Simulation summary

Task: estimate the HSE12 result for Hf5TaNbC3 (space group P3m1).
Answer: calculated bandgap energy 0.00 eV